With r2SCAN, we obtain for C1 Hf5 O2 Zr1 [Cm, monoclinic] an aggregate shear-wave velocity V_S of 2.604 km/s and a Debye temperature from elastic wave velocities of 346.0 K.
With PBEsol, we obtain for NaCa3Bi2H [Immm] an aggregate shear-wave velocity V_S of 2.293 km/s and a Debye temperature from elastic wave velocities of 254.6 K.
Calculations on ordered ZnSn0.5Ge0.5As2 [I-4, tetragonal] with r2SCAN yield an aggregate shear-wave velocity V_S of 2.711 km/s and a Debye temperature from elastic wave velocities of 311.6 K.
Calculations on Al1 La12 Lu2 O4 Y1 [Pmm2, orthorhombic] with MACE-MPA-0 (machine-learned potential) yield an aggregate shear-wave velocity V_S of 2.162 km/s and a Debye temperature from elastic wave velocities of 238.2 K.
Calculations on V4Fe5Al [P4/mmm] with PBEsol yield an aggregate shear-wave velocity V_S of 3.463 km/s and a Debye temperature from elastic wave velocities of 513.9 K.
Calculations on In2Ga3N3As2 [Cm] with PBEsol yield an aggregate shear-wave velocity V_S of 2.712 km/s and a Debye temperature from elastic wave velocities of 353.0 K.
Calculations on ordered Ba1.5Ca0.5AuO2Cl [Pm, monoclinic] with PBEsol yield an aggregate shear-wave velocity V_S of 1.603 km/s and a Debye temperature from elastic wave velocities of 187.8 K.
With PBEsol, we obtain for As4 Ba3 Ca3 P2 [R32, rhombohedral] an aggregate shear-wave velocity V_S of 2.451 km/s and a Debye temperature from elastic wave velocities of 262.3 K.
With PET-OMat-S (machine-learned potential), we obtain for Sr2TiNbB8 [Immm] an aggregate shear-wave velocity V_S of 5.856 km/s and a Debye temperature from elastic wave velocities of 856.4 K.
With r2SCAN, we obtain for Ba2 Co1 Mn2 Ni1 P4 [C222, orthorhombic] an aggregate shear-wave velocity V_S of 3.253 km/s and a Debye temperature from elastic wave velocities of 409.5 K.
With LDA, we obtain for H2HgNBr [Pmma] an aggregate shear-wave velocity V_S of 1.397 km/s and a Debye temperature from elastic wave velocities of 189.9 K.
With MACE-MPA-0 (machine-learned potential), we obtain for Co3 Mn1 Pt3 Re2 V3 [P-1, triclinic] an aggregate shear-wave velocity V_S of 3.001 km/s and a Debye temperature from elastic wave velocities of 419.5 K.
With SevenNet-0 (machine-learned potential), we obtain for Al2 Ga1 Gd3 Ni3 [Amm2, orthorhombic] an aggregate shear-wave velocity V_S of 1.723 km/s and a Debye temperature from elastic wave velocities of 219.3 K.
Calculations on Au2 Ba1 Cu1 Pt2 [Cccm, orthorhombic] with PET-OMAD-S (machine-learned potential) yield an aggregate shear-wave velocity V_S of 1.752 km/s and a Debye temperature from elastic wave velocities of 218.0 K.
With MACE-MPA-0 (machine-learned potential), we obtain for Al8 Hf1 Mn4 Sc1 [P4/mmm, tetragonal] an aggregate shear-wave velocity V_S of 3.786 km/s and a Debye temperature from elastic wave velocities of 504.1 K.
Calculations on Ga1 O4 Ta1 [Pbcn, orthorhombic] with PBEsol yield an aggregate shear-wave velocity V_S of 3.756 km/s and a Debye temperature from elastic wave velocities of 568.7 K.
Calculations on Cs3RbSn4Bi4 [Cm] with PET-OMat-S+D3(BJ) (machine-learned potential) yield an aggregate shear-wave velocity V_S of 1.230 km/s and a Debye temperature from elastic wave velocities of 117.5 K.
With MACE-MPA-0 (machine-learned potential), we obtain for Cu4 In2 Sb1 Sn1 [Pm, monoclinic] an aggregate shear-wave velocity V_S of 1.402 km/s and a Debye temperature from elastic wave velocities of 178.0 K.
Calculations on ordered Zn0.2Cd0.8Se0.2S0.8 [P1, triclinic] with Stillinger-Weber (force field) yield an aggregate shear-wave velocity V_S of 2.803 km/s and a Debye temperature from elastic wave velocities of 319.5 K.
Calculations on Cu16 Rh4 Ta3 Ti1 [P-43m, cubic] with PET-OMat-S (machine-learned potential) yield an aggregate shear-wave velocity V_S of 2.550 km/s and a Debye temperature from elastic wave velocities of 362.7 K.
With r2SCAN, we obtain for Fe4 Mg1 Rh5 [P4/mmm, tetragonal] an aggregate shear-wave velocity V_S of 3.250 km/s and a Debye temperature from elastic wave velocities of 450.6 K.
With HSE06, we obtain for Cd2 La1 Mg4 Y1 [P4/mmm, tetragonal] an aggregate shear-wave velocity V_S of 2.393 km/s and a Debye temperature from elastic wave velocities of 273.1 K.
Calculations on Hf6 In1 Pb1 [P-6m2, hexagonal] with PBEsol yield an aggregate shear-wave velocity V_S of 1.812 km/s and a Debye temperature from elastic wave velocities of 218.5 K.
Calculations on ordered Tl2Cd0.5Hg0.5Se2 [P2/m, monoclinic] with PBEsol yield an aggregate shear-wave velocity V_S of 0.915 km/s and a Debye temperature from elastic wave velocities of 99.71 K.
Calculations on Cs2 K4 Pd3 Pt1 Rb2 Te8 [P1, triclinic] with MACE-MPA-0 (machine-learned potential) yield an aggregate shear-wave velocity V_S of 1.234 km/s and a Debye temperature from elastic wave velocities of 124.6 K.
With SevenNet-0 (machine-learned potential), we obtain for Bi2 La2 O4 Se1 Te1 [Pm, monoclinic] an aggregate shear-wave velocity V_S of 1.505 km/s and a Debye temperature from elastic wave velocities of 179.7 K.
Calculations on Ni3 Pd1 Pt2 [P3m1, trigonal] with PBEsol yield an aggregate shear-wave velocity V_S of 2.571 km/s and a Debye temperature from elastic wave velocities of 365.1 K.
Calculations on As6 Cd6 Ra1 Sr2 [P-31m, trigonal] with PET-MAD-S 1.6 (machine-learned potential) yield an aggregate shear-wave velocity V_S of 2.017 km/s and a Debye temperature from elastic wave velocities of 222.7 K.
Calculations on Ni1 Pd3 Rh1 [Cm, monoclinic] with SevenNet-l3i5 (machine-learned potential) yield an aggregate shear-wave velocity V_S of 2.250 km/s and a Debye temperature from elastic wave velocities of 310.6 K.
Calculations on C1 Ge8 Sn1 [Cm, monoclinic] with MACE-MPA-0 (machine-learned potential) yield an aggregate shear-wave velocity V_S of 2.414 km/s and a Debye temperature from elastic wave velocities of 287.0 K.
Calculations on Tl2LiMnH6 [P-3m1] with PBEsol yield an aggregate shear-wave velocity V_S of 1.180 km/s and a Debye temperature from elastic wave velocities of 173.1 K.
Calculations on Ir1 O12 Rh1 Y5 [C2, monoclinic] with SevenNet-0 (machine-learned potential) yield an aggregate shear-wave velocity V_S of 2.929 km/s and a Debye temperature from elastic wave velocities of 411.0 K.